First-principles data

Calculations on an In atom (neighbours O at 2.10, 2.12, 2.15, 2.23, 2.29 and 2.38 Å; nearest metal Zn at 3.14 Å) in a-InGaZnO₄ at a low density of 5.24 g/cm³ (defect-free, quenched sample 5) with LAK ΔSCF on r²SCAN geometries (remark: not checked against measurements; a learned potential made the glass) yield a core-level In 3d binding-energy shift (relative to its element's mean in the defect-free film) of -0.09 eV.